When one HF molecule in amorphous carbon hydrogenated to 36 at.% H (model composition C96H54) (at one cell's bottleneck, in a ring of 26 C atoms, centred 1.44 Å from the nearest atom of the undisturbed glass, closest contact H to C 1.64 Å, at the transition state) is calculated with r²SCAN+rVV10 (remark: the glass is a bond-switching model), the q_Bader(molecule) is -0.11 e, the length of the intramolecular bond (r_intra) is 0.969 Å, the maximum host-atom displacement is 0.65 Å and the strain energy of the glass network is 0.33 eV.